DFT results

Q: What does DFT-PBEsol give for silicon replacing germanium in hexagonal Y5Ge3C [P6_3/mcm] (1/12 substitution)?
A: The energy of substitution is 0.36 eV.

Task: estimate the r2SCAN+rVV10 result for lead replacing bismuth (site 2 of 2) in rhombohedral InBi2ScO6 [R3] (1/8 substitution).
Answer: net spin magnetization integrated over the cell 1 μB and max. atomic spin moment ms 0.175 μB

Task: estimate the HSE03 result for La substituting for Sr in Sr2IrPt3Ge4 [C222] (1 in 6).
Answer: density of states N(E) averaged over approximately EF ± 0.4 eV 0.358 states/eV per atom

Task: estimate the DFT-PBEsol result for a neutral Ti-on-Zr antisite in ZrTi4Fe5 [P4/mmm] (40-atom cell) (remark: doubtful).
Answer: density of states N(E) averaged over approximately EF ± 0.4 eV 0.563 states/eV per atom

Q: What does DFT-r2SCAN give for germanium replacing aluminum (site 4 of 6) in triclinic Al12Co7 [P-1] (1/24 substitution)?
A: The energy of substitution is 0.25 eV.

Task: estimate the HISS result for the monoclinic FeAsSe(010) surface [P2_1/c] (8.7 Å thick film).
Answer: ionisation energy 4.84 eV

Task: estimate the HSEsol+SOC result for tetragonal PdIr2Si2 [P4/mbm].
Answer: theoretical bandgap energy 0.00 eV

Q: What does PET-OMat-S (machine-learned potential) give for a neutral arsenic-on-indium antisite (next to 1 As and 3 P) in monoclinic GaIn2P2As [Cm] (36-site supercell, all Δμ = 0 relative to the elemental phases)?
A: The formation energy is 1.64 eV.

Task: estimate the DFT-HSE06 result for a slab cut parallel to the (100) plane of PtTe5 (~10 Å thick, outermost Te replaced by Se).
Answer: density of states N(E) averaged over approximately EF ± 0.2 eV 0.354 states/eV per atom

Task: estimate the DFT-PBEsol result for the (11-20) surface of Mg4IrRhGe2 [P-6m2] (10.7 Å film).
Answer: density of states N(E) averaged over approximately EF ± 0.2 eV 0.457 states/eV per atom

Q: What does r2SCAN+D3(BJ) give for neutral hydrogen at an interstitial site in monoclinic TiSnF6 [C2/c] (supercell of 48 atoms)?
A: The theoretical maximum gap around the Fermi energy is 2.890 eV and the theoretical HOMO-LUMO gap is 0.028 eV.

Task: estimate the DFT-r2SCAN result for tetragonal CoLaSb2 [P4/nmm].
Answer: density of states N(E) averaged over approximately EF ± 0.4 eV 0.556 states/eV per atom, near-EF spin polarization -23.78 % and max. atomic spin moment ms 1.323 μB

Q: What does DFT-PBEsol give for orthorhombic In5Ag2Sr [Immm]?
A: The density of states N(E) averaged over approximately EF ± 0.2 eV is 0.318 states/eV per atom, the VRH shear modulus G is 21.29 GPa, the Young's modulus (Voigt–Reuss–Hill average) is 56.33 GPa, the Poisson's ratio (Voigt–Reuss–Hill average) is 0.323, the polycrystalline longitudinal sound velocity is 3.308 km/s and the aggregate shear-wave velocity VS is 1.692 km/s.

Q: What does PET-OMAD-S (machine-learned potential) give for hexagonal Ag5Pt [P-62m]?
A: The atomic volume is 16.3 Å³ per atom.

Task: estimate the DFT (LDA) result for the orthorhombic Cd5S3Te2(100) surface [Imm2] (4.3 Å thick film).
Answer: electron affinity 3.84 eV

Q: What does rSCAN give for bismuth replacing rhodium in rhombohedral RhCuF6 [R-3] (1/4 substitution)?
A: The net spin magnetization integrated over the cell is 8 μB and the max. atomic spin moment ms is 0.932 μB.